Calculations on an isolated neutral As–Os atom pair (lowest electronic state found, spin-unrestricted) with scalar-relativistic r2SCAN yield an excess of α over β electrons at an interatomic distance of 0.35 Å of 1, an excess of α over β electrons at an interatomic distance of 0.4 Å of 3, an excess of α over β electrons at an interatomic distance of 0.45 Å of 3, an excess of α over β electrons at an interatomic distance of 0.5 Å of 1, an excess of α over β electrons at an interatomic distance of 0.6 Å of 1 and an excess of α over β electrons at an interatomic distance of 0.7 Å of 1.

With scalar-relativistic r2SCAN, we obtain for an isolated neutral N–La atom pair (lowest electronic state found, spin-unrestricted) an excess of α over β electrons at an interatomic distance of 1.2 Å of 0.00, an excess of α over β electrons at an interatomic distance of 1.3 Å of 0.00, an excess of α over β electrons at an interatomic distance of 1.4 Å of 0.00 and an excess of α over β electrons at an interatomic distance of 1.5 Å of 0.00.

Calculations on an isolated pair of neutral Sc and Xe atoms (lowest electronic state found, spin-unrestricted) with scalar-relativistic r2SCAN yield an excess of α over β electrons at an interatomic distance of 0.25 Å of 3, an excess of α over β electrons at an interatomic distance of 0.4 Å of 1, an excess of α over β electrons at an interatomic distance of 0.45 Å of 1, an excess of α over β electrons at an interatomic distance of 0.5 Å of 1, an excess of α over β electrons at an interatomic distance of 0.6 Å of 1 and an excess of α over β electrons at an interatomic distance of 0.7 Å of 1.

Calculations on an isolated pair of neutral Ru and Xe atoms (lowest electronic state found, spin-unrestricted) with scalar-relativistic r2SCAN (remark: spin-contaminated, so the true ground state's may differ) yield an excess of α over β electrons at an interatomic distance of 0.5 Å of 0.00 and an excess of α over β electrons at an interatomic distance of 0.7 Å of 0.00.

With scalar-relativistic r2SCAN, we obtain for an isolated neutral C–Ir atom pair (lowest electronic state found, spin-unrestricted) an excess of α over β electrons at an interatomic distance of 0.5 Å of 1, an excess of α over β electrons at an interatomic distance of 0.6 Å of 1, an excess of α over β electrons at an interatomic distance of 0.7 Å of 1, an excess of α over β electrons at an interatomic distance of 0.8 Å of 1, an excess of α over β electrons at an interatomic distance of 0.9 Å of 1 and an excess of α over β electrons at an interatomic distance of 1 Å of 1.

With scalar-relativistic CCSD(T), we obtain for an isolated neutral Si–Kr atom pair (lowest electronic state found, spin-unrestricted) (remark: unlike r2SCAN's) an excess of α over β electrons at an interatomic distance of 0.6 Å of 2 and an excess of α over β electrons at an interatomic distance of 0.7 Å of 2.

With scalar-relativistic ωB97M-V, we obtain for an isolated neutral B–Al atom pair (lowest electronic state found, spin-unrestricted) (remark: unlike r2SCAN's) an excess of α over β electrons at an interatomic distance of 0.7 Å of 0.00, an excess of α over β electrons at an interatomic distance of 0.8 Å of 0.00, an excess of α over β electrons at an interatomic distance of 0.9 Å of 0.00 and an excess of α over β electrons at an interatomic distance of 1 Å of 0.00.

With scalar-relativistic r2SCAN, we obtain for an isolated neutral H–Rh atom pair (lowest electronic state found, spin-unrestricted) an excess of α over β electrons at an interatomic distance of 0.6 Å of 2, an excess of α over β electrons at an interatomic distance of 0.7 Å of 2, an excess of α over β electrons at an interatomic distance of 0.8 Å of 2, an excess of α over β electrons at an interatomic distance of 0.9 Å of 2, an excess of α over β electrons at an interatomic distance of 1 Å of 2 and an excess of α over β electrons at an interatomic distance of 1.1 Å of 2.

With scalar-relativistic Hartree-Fock, we obtain for an isolated neutral Si–Ta atom pair (lowest electronic state found, spin-unrestricted) (remark: unlike r2SCAN's) an excess of α over β electrons at an interatomic distance of 0.5 Å of 3, an excess of α over β electrons at an interatomic distance of 2 Å of 3 and an excess of α over β electrons at an interatomic distance of 2.2 Å of 5.

Calculations on an isolated pair of neutral Al and V atoms (lowest electronic state found, spin-unrestricted) with scalar-relativistic r2SCAN yield an excess of α over β electrons at an interatomic distance of 1.2 Å of 2, an excess of α over β electrons at an interatomic distance of 1.3 Å of 2, an excess of α over β electrons at an interatomic distance of 1.4 Å of 2, an excess of α over β electrons at an interatomic distance of 1.5 Å of 2, an excess of α over β electrons at an interatomic distance of 1.8 Å of 6 and an excess of α over β electrons at an interatomic distance of 2 Å of 6.

Calculations on an isolated pair of neutral Si and Ba atoms (lowest electronic state found, spin-unrestricted) with scalar-relativistic ωB97M-V (remark: unlike r2SCAN's) yield an excess of α over β electrons at an interatomic distance of 2.4 Å of 0.00.

Calculations on an isolated neutral As–Cs atom pair (lowest electronic state found, spin-unrestricted) with scalar-relativistic ωB97M-V (remark: unlike r2SCAN's) yield an excess of α over β electrons at an interatomic distance of 0.45 Å of 2.